The (001) facet of Hf$_5$CN$_4$ (space group I4/mmm) (11.3 Å slab) was studied in PBEsol, where its electronic density of states near the Fermi level (within about 0.2 eV) equals 0.327 states/eV per atom.
Within rVV10, a two-dimensional crystal of Hf$_5$S$_7$Se$_3$ (space group Cm) (thickness 1 layer) is found to have an E$_{vac}$ − E$_{CBM}$ of 5.14 eV.
Within HSE06, the neutral C vacancy (site 1 of 3) in Hf$_5$ZrC$_6$ (space group P$\bar{3}$m1) (36 atoms per supercell) is found to have an electronic density of states near the Fermi level (within about 0.4 eV) of 0.094 states/eV per atom.
Within HSE06+D3(BJ), the neutral Se vacancy (site 4 of 4) in In$_8$Te$_3$Se$_4$S (space group P3m1) (48 atoms per supercell) is found to have a calculated largest eigenvalue gap in the neighborhood of the Fermi level of 0.732 eV and a calculated HOMO-LUMO energy gap ΔE$_{HL}$ of 0.732 eV.
Within PET-OMat-S (machine-learned potential), Pd$_6$SnSb$_2$ (space group P$\bar{6}$2m) is found to have an E$_f$ of -0.47 eV/atom.
Within r2SCAN, Al$_2$Te$_2$Se (space group I4$_1$md) is found to have a reciprocal of the direction-averaged inverse hole effective mass of 0.394 m₀, a C11 of 64.03 GPa, a C12 of 12.45 GPa, a C13 of 7.01 GPa, a C33 of 35.26 GPa and a C44 of 14.48 GPa.
The (110) surface of Y3Ru2In (space group P4/mmm) (9.7 Å film) was studied in PET-OMat-S (machine-learned potential), where its surface energy σ equals 1.25 J/m².
Within r²SCAN+SOC, the (110) surface of SrCaHgAs2 (space group Cmc21) (12.7 Å film) (remark: doubtful: it includes the strain energy of another functional's geometry) is found to have a surface energy σ of 0.89 J/m².
A neutral H interstitial in BaSrZn2 (space group P4/mmm) (32-atom cell, from the pure elements) was studied in MACE-MPA-0 (machine-learned potential), where its defect formation energy equals -0.37 eV.
Within LDA, the (100) surface of GaAlN2 (space group Pca21) (13.6 Å film) is found to have an E$_{vac}$ − E$_{CBM}$ of 3.71 eV.
Experiment gives BP (zinc blende, F-43m) a band gap of 2.02 eV (single crystal, 298 K, indirect, photo-emf at Au contact). BP (space group P42/mnm) was studied in evGW0@PBEsol, where its calculated VBM–CBM gap equals 1.11 eV.
Within LDA, PdCu$_4$ (space group C2/m) (remark: doubtful: it includes the strain energy of another functional's geometry) is found to have an E$_f$ of -0.05 eV/atom.
Sr$_2$SbBr (space group R$\bar{3}$m) was studied in PET-MAD-S 1.6 (machine-learned potential), where its frequency of the lowest Γ-point optical mode (negative values denote imaginary frequencies) equals 58.87 cm⁻¹.
Within r2SCAN, SrPd$_2$Bi$_2$ (space group P$\bar{1}$) is found to have an electronic density of states near the Fermi level (within about 0.4 eV) of 0.449 states/eV per atom.
HfPt$_7$ (space group Fmmm) was studied in AM05, where its calculated VBM–CBM gap equals 0.00 eV.
The (10$\bar{1}$0) facet of CaAuAl (space group P$\bar{6}$2m) (18.5 Å slab) was studied in LDA (remark: doubtful: it includes the strain energy of another functional's geometry), where its surface energy σ equals 1.07 J/m².
Within HISS, the neutral Cu vacancy in CuRhF$_6$ (space group P$\bar{3}$1c) (48 atoms per supercell) is found to have a total spin moment per cell of 13 μB.
Ba$_8$Ag$_2$AsP (space group C2/m) was studied in PET-MAD-S 1.6 (machine-learned potential), where its volume per atom equals 50.5 Å³ per atom.
Within PET-OMat-S (machine-learned potential), Ir$_{10}$CoAu (space group C2/m) is found to have a compression modulus of 288 GPa.
As measured, Y2Si2O7 (γ, P21/c) has a bulk modulus of 112 GPa (ceramic). Y$_2$Si$_2$O$_7$ (space group P4$_3$2$_1$2) was studied in PBEsol, where its compression modulus equals 155 GPa.
Within r2SCAN, the neutral Ir vacancy (next to 2 Mg and 10 Zn) in Mg$_2$Ir$_3$Zn$_6$ (space group C2/m) (33 atoms per supercell) is found to have a mean outward relaxation of the nearest neighbours around the defect of 0.020 Å and a largest displacement of a host atom of 0.104 Å.
A substitutional Al impurity at the Ge site (site 2 of 3) in La$_2$PdAu$_3$Ge$_4$ (space group P$\bar{4}$m2) (1/16 substitution) was studied in r2SCAN, where its a-axis lattice constant equals 4.440 Å, its cell length c equals 10.47 Å, its average distance from the dopant site to its 4 nearest neighbors equals 2.560 Å and its relative change in mean atomic volume equals -0.240 %.
Within rVV10, Bi substituting for Se in 2H-NbSe2 (space group P63/mmc) (1 in 36) (remark: doubtful: the cells may differ in a second way, such as a distortion that only some of them made, so their differences needn't come from the stated change) is found to have an electronic density of states near the Fermi level (within about 0.4 eV) of 0.733 states/eV per atom.
Within HSE06, the (100) surface of La4SSe5 (space group Immm) (6.5 Å film) is found to have a calculated VBM–CBM gap of 0.00 eV.